Computed values

Compound  Symmetry  Case  Functional  Remark  ¹⁷O principal hyperfine coupling constant (smallest in magnitude) [MHz]  Intermediate-magnitude principal value of the ¹⁷O hyperfine tensor [MHz]  ¹⁷O HFC principal value Aii (greatest in magnitude) [MHz]  Core-polarization contribution to the ¹⁷O isotropic hyperfine coupling constant [MHz]
HfO2  No. 29  Ti-vacancy pair (TiHf–VO), charge -1, spin 1/2, on the O site with 4 Hf at a mean 2.18 Å, about C1 symmetry, nucleus: O with 3 Hf at 2.09 to 2.25 Å and 1 Ti at 2.13 Å, 2.13 Å from the atom with the most spin  HSE06 hybrid DFT  the electron may be partly the host's own  -3.58  3.87  4.12  0.61